Simulation summary

Formula & Space group & Case & Method & Remark & Result \\
\hline
MoP$_{2}$ (molybdenum diphosphide) & No. 36 & Br$_\text{P}$ (4-fold site), substitution level 1/24 & HSE06 & - & substitution energy E$_{sub}$ 2.71 eV \\
La$_{5}$AlSe$_{8}$ & No. 82 & neutral V$_\text{La}$ (site 1 of 2), 28 atoms per supercell, pure elements as reference & HSE06 & doubtful: it includes the strain energy of another functional's geometry & ΔE$_{f}$ 4.18 eV \\
PbSnSTe (010) surface & No. 8 & d$_{slab}$ = 10.7 Å & HSE06 & - & calculated E$_{gap}$ 0.88 eV \\
BaSrIn$_{4}$O$_{8}$ & No. 6 & - & SevenNet-0 (machine-learned potential) & - & bulk modulus 100 GPa \\
WMnFeAl & F-43m & (110) surface, 4.1 Å film & PBEsol & - & work function 4.85 eV \\
MgPt$_{2}$In & - & (100) film, approximately 8 Å in thickness, {110}-oriented with respect to the parent tetragonal axes & r2SCAN & doubtful & density of states within about 0.2 eV of the Fermi energy 0.399 states/eV per atom \\
CuSn2S4 & Fd-3m & neutral S-on-Cu antisite, 28-atom cell, from the pure elements & PBEsol & - & ΔE$_{f}$ 1.94 eV \\
Pd7ZnSb2As2 & I4/mmm & (001) surface, 14.9 Å film & GAM & doubtful & density of states within about 0.2 eV of the Fermi energy 0.493 states/eV per atom \\
InAl$_{5}$N$_{3}$As$_{3}$ & No. 8 & Ge$_\text{As}$ (site 2 of 3), substitution level 1/9 & PBEsol & - & density of states within about 0.4 eV of the Fermi energy 0.120 states/eV per atom \\
MgSn$_{4}$Te$_{5}$ & No. 12 & neutral V$_\text{Te}$ (site 1 of 3), 30 atoms per supercell, pure elements as reference & PET-OMat-S (machine-learned potential) & - & ΔE$_{f}$ 1.95 eV \\
In$_{4}$Ga$_{4}$As$_{3}$Sb$_{5}$ & No. 25 & Se$_\text{As}$ (site 3 of 3), substitution level 1/6 & SOGGA & doubtful & substitution energy E$_{sub}$ -0.14 eV \\
Ta$_{3}$Al (010) surface & No. 63 & d$_{slab}$ = 9.5 Å & HSE06 & - & work function 4.51 eV \\
NbRuCu & No. 107 & - & r2SCAN & - & a-axis lattice constant 3.246 Å; unit cell dimension c 8.278 Å; density 9.806 g cm⁻³; average nearest-neighbour interatomic distance 2.667 Å; shortest interatomic distance d$_{min}$ 2.657 Å \\
LaYBi$_{2}$ & No. 166 & - & HSE06 & doubtful: it includes the strain energy of another functional's geometry & formation energy -1.23 eV/atom \\
Zr2TaS6 & - & neutral Zr vacancy in a sheet, 27-atom cell & r2SCAN & doubtful & work function 6.74 eV \\
SrSnGeO$_{5}$ & No. 15 & Sb$_\text{Sn}$, substitution level 1/4 & r2SCAN+rVV10+SOC & - & substitution energy E$_{sub}$ 2.32 eV \\
LaPSe & Pnma & neutral La vacancy, 24-atom cell, from the pure elements & r2SCAN & - & ΔE$_{f}$ 7.51 eV \\
CoSb$_{2}$O$_{6}$ (cobalt antimonate) & No. 162 & (11$\bar{2}$0)-oriented surface, d$_{slab}$ = 10.4 Å & PBEsol & not the ground state & net magnetic moment μ 0.34 Bohr magnetons per atom \\
SrCaSe$_{4}$ & No. 125 & - & vdW-DF-cx & - & formation energy -1.49 eV/atom \\
Mg2GaBiO6 & R3 & neutral Bi vacancy, 40-atom cell, from the pure elements & PBEsol & - & ΔE$_{f}$ 9.73 eV \\
NiAg3In6 & P3m1 & neutral In vacancy (next to 5 Ag and 6 In), 30-atom cell & r2SCAN & - & average nearest-neighbor outward relaxation at the defect site -0.078 Å; displacement d$_{max}$ of the most displaced host atom 0.184 Å \\
SrCu$_{2}$B$_{2}$O$_{6}$ & No. 140 & neutral F$_\text{i}$, simulation box of 44 atoms & PBEsol & not the ground state & net magnetic moment of the simulation cell (spin only) 7 Bohr magnetons; maximum local spin moment 0.638 Bohr magnetons \\
Sr$_{2}$PtAl & No. 160 & - & PBEsol & - & density of states within about 0.4 eV of the Fermi energy 0.825 states/eV per atom \\
MgAg$_{2}$GeS$_{4}$ & No. 31 & neutral V$_\text{S}$ (site 1 of 3), simulation box of 32 atoms & PBEsol & - & calculated largest spacing between adjacent energy levels near the Fermi level 1.237 eV; calculated E$_{LUMO}$ − E$_{HOMO}$ 1.237 eV \\